Calculated properties

| Crystal | Space group | Case | Functional | Result |
|---|---|---|---|---|
| ordered Zr0.5Ti0.5GeO4 | P2/c | 2/2 superlattice | MS2 | hole eff. mass (directional harmonic avg.) 1.817 mₑ |
| MnFeB | P4/mbm | 1/1 superlattice | DFT (PBEsol) | formation energy from the elements -0.41 eV per atom |